Simulation summary

With r²SCAN+rVV10, we obtain for HfO(CO3) [Pbca] a density of 6.78 g/cm^3, a formation energy ΔE_cp relative to the most competing phases of 6 meV atom⁻¹ and a cohesive energy of 6.92 eV/atom.
Calculations on AuGaZrO4 [P1] with r²SCAN yield a density of 7.74 g/cm^3, a formation energy ΔE_cp relative to the most competing phases of 95 meV atom⁻¹ and a cohesive energy of 5.60 eV/atom.
With r²SCAN, we obtain for Cu3GaO6 [C2/m] a density of 5.35 g/cm^3 and a cohesive energy of 3.97 eV/atom.
With r²SCAN+rVV10, we obtain for YZr4O3N3I4 [Pmm2] a density of 5.35 g/cm^3, a formation energy ΔE_cp relative to the most competing phases of 109 meV atom⁻¹ and a cohesive energy of 6.06 eV/atom.
Calculations on YC3N5 [Pbca] with r²SCAN+rVV10 yield a density of 3.68 g/cm^3, a formation energy ΔE_cp relative to the most competing phases of 5 meV atom⁻¹ and a cohesive energy of 6.32 eV/atom.
Calculations on YNiBi [P4/nmm] with r²SCAN yield a density of 8.83 g/cm^3, a formation energy ΔE_cp relative to the most competing phases of 153 meV atom⁻¹, a cohesive energy of 4.29 eV/atom and a DOS at the Fermi level of 0.25 per eV per atom.
Calculations on Co3Pd4 [I4/mmm] with r²SCAN yield a density of 10.73 g/cm^3, a formation energy ΔE_cp relative to the most competing phases of 27 meV atom⁻¹, a cohesive energy of 4.36 eV/atom and a DOS at the Fermi level of 1.00 per eV per atom.
Calculations on SrPtAs2O5 [Cm] with r²SCAN yield a density of 5.84 g/cm^3, a formation energy ΔE_cp relative to the most competing phases of 76 meV atom⁻¹ and a cohesive energy of 4.73 eV/atom.
Calculations on YCr2As3 [P63/mcm] with r²SCAN+rVV10 yield a density of 5.97 g/cm^3, a formation energy ΔE_cp relative to the most competing phases of 169 meV atom⁻¹, a cohesive energy of 4.22 eV/atom and a DOS at the Fermi level of 0.14 per eV per atom.
With r²SCAN, we obtain for Y3B2 [Pmma] a density of 4.58 g/cm^3, a formation energy ΔE_cp relative to the most competing phases of 19 meV atom⁻¹, a cohesive energy of 5.31 eV/atom and a DOS at the Fermi level of 0.51 per eV per atom.
With r²SCAN, we obtain for CuIn2Ge2N5 [P1] a density of 6.60 g/cm^3, a formation energy ΔE_cp relative to the most competing phases of 66 meV atom⁻¹, a cohesive energy of 4.09 eV/atom and a DOS at the Fermi level of 0.05 per eV per atom.
Calculations on MgFe2Al2GeV2O12 [R3] with r²SCAN+U yield a density of 4.78 g/cm^3 and a formation energy ΔE_cp relative to the most competing phases of 63 meV atom⁻¹.
With r²SCAN, we obtain for Zr2SiN4 [P21/c] a density of 5.71 g/cm^3, a formation energy ΔE_cp relative to the most competing phases of 116 meV atom⁻¹ and a cohesive energy of 6.54 eV/atom.
With r²SCAN+rVV10, we obtain for Sn2F [I41/amd] (spin polarization neglected) a density of 5.42 g/cm^3, a cohesive energy of 3.70 eV/atom and a DOS at the Fermi level of 0.002 per eV per atom.
Calculations on V5Ru2Pt3 [C2/m] with r²SCAN yield a density of 12.53 g/cm^3, a formation energy ΔE_cp relative to the most competing phases of 53 meV atom⁻¹, a cohesive energy of 5.78 eV/atom and a DOS at the Fermi level of 0.44 per eV per atom.
Calculations on Cu3InO6 [Cmmm] with r²SCAN+U yield a density of 6.40 g/cm^3 and a formation energy ΔE_cp relative to the most competing phases of 112 meV atom⁻¹.
Calculations on InGaSbSe [P-3m1] with r²SCAN+rVV10 yield a density of 5.46 g/cm^3, a formation energy ΔE_cp relative to the most competing phases of 47 meV atom⁻¹, a cohesive energy of 3.19 eV/atom and a DOS at the Fermi level of 0.01 per eV per atom.
Calculations on RhZn3As3 [P1] with r²SCAN+rVV10 yield a density of 6.66 g/cm^3, a formation energy ΔE_cp relative to the most competing phases of 85 meV atom⁻¹, a cohesive energy of 3.13 eV/atom and a DOS at the Fermi level of 0.10 per eV per atom.
Calculations on La3O4 [P-3m1] with r²SCAN yield a density of 6.19 g/cm^3 and a cohesive energy of 6.79 eV/atom.
Calculations on WGa9 [Cm] with r²SCAN yield a density of 6.91 g/cm^3, a formation energy ΔE_cp relative to the most competing phases of 73 meV atom⁻¹, a cohesive energy of 3.32 eV/atom and a DOS at the Fermi level of 0.15 per eV per atom.
Calculations on YSn2S3Cl [Cm] with r²SCAN+rVV10 yield a density of 4.14 g/cm^3, a formation energy ΔE_cp relative to the most competing phases of 74 meV atom⁻¹ and a cohesive energy of 4.44 eV/atom.
With r²SCAN+rVV10, we obtain for Fe5AsN4 [P1] a density of 5.81 g/cm^3, a formation energy ΔE_cp relative to the most competing phases of 51 meV atom⁻¹, a cohesive energy of 4.81 eV/atom and a DOS at the Fermi level of 0.14 per eV per atom.
With r²SCAN+U+rVV10, we obtain for AgMnSbO4F2 [P-1] a density of 6.07 g/cm^3 and a formation energy ΔE_cp relative to the most competing phases of 32 meV atom⁻¹.
Calculations on Ni3VO5 [P-1] with r²SCAN+U yield a density of 5.70 g/cm^3 and a formation energy ΔE_cp relative to the most competing phases of 28 meV atom⁻¹.
With r²SCAN+rVV10, we obtain for GaSnNO4 [Pmn21] a density of 5.10 g/cm^3 and a formation energy ΔE_cp relative to the most competing phases of 47 meV atom⁻¹.
With r²SCAN+U+rVV10, we obtain for Mn2Sn2O5 [P-1] a density of 5.71 g/cm^3 and a formation energy ΔE_cp relative to the most competing phases of 34 meV atom⁻¹.
With r²SCAN+rVV10, we obtain for Ag2Zn3SiAs4 [P-3m1] a density of 6.20 g/cm^3, a formation energy ΔE_cp relative to the most competing phases of 311 meV atom⁻¹, a cohesive energy of 2.72 eV/atom and a DOS at the Fermi level of 0.37 per eV per atom.
Calculations on SrAl3Ge2 [P4/nmm] with r²SCAN yield a density of 4.06 g/cm^3, a formation energy ΔE_cp relative to the most competing phases of 87 meV atom⁻¹, a cohesive energy of 3.71 eV/atom and a DOS at the Fermi level of 0.22 per eV per atom.
With r²SCAN, we obtain for Mo3Al4B2 [C2/m] a density of 6.04 g/cm^3, a formation energy ΔE_cp relative to the most competing phases of 66 meV atom⁻¹, a cohesive energy of 5.23 eV/atom and a DOS at the Fermi level of 0.31 per eV per atom.
With r²SCAN, we obtain for Mn11IrPd6 [Pmm2] a density of 8.99 g/cm^3, a formation energy ΔE_cp relative to the most competing phases of 90 meV atom⁻¹, a cohesive energy of 4.09 eV/atom and a DOS at the Fermi level of 0.44 per eV per atom.
With r²SCAN+rVV10, we obtain for AuIr4Te10 [C2/m] (no spin) a density of 9.99 g/cm^3, a cohesive energy of 4.25 eV/atom and a DOS at the Fermi level of 0.181 per eV per atom.
Calculations on Mn(SO4)F [C2/c] with r²SCAN+U yield a density of 2.52 g/cm^3.